Si on In's site next to interstitial H in zinc-blende InP in F-43m (charge +1, spin 1/2, about C3v symmetry, nucleus: P with 4 In at 2.55 to 2.56 Å, 8.67 Å from the atom with the most spin, mean of 3 alike) was studied in HSE06 (remark: this charge is never the stable one; the isotropic part lacks core polarization), where its A_iso(³¹P) equals 27.1 MHz and its b(³¹P) (A∥ = a + 2b) equals 4.56 MHz.

A magnesium atom occupying a gallium lattice site complexed with a missing phosphorus atom in zinc-blende gallium monophosphide (charge -3, spin 1/2, about Cs symmetry, nucleus: P with 4 Ga at 2.35 to 2.51 Å, 2.51 Å from the atom with the most spin, mean of 2 alike) was studied in DD-PBE0 on HSE06 geometries (remark: the isotropic part lacks core polarization), where its A_iso(³¹P) equals 237 MHz and its b(³¹P) (A∥ = a + 2b) equals 22.2 MHz.